CsLiUS3 [Cmcm, no. 63] by r2SCAN+rVV10 => 5p orbital population per Cs atom (occupied states) 6.0, band center ε_5p − E_VBM of occupied Cs states -8.53 eV, 6d orbital population per U atom (occupied states) 2.4, 5f orbital population per U atom (occupied states) 2.9, band center ε_5f − E_VBM of occupied U states -0.78 eV, 3p orbital population per S atom (occupied states) 4.7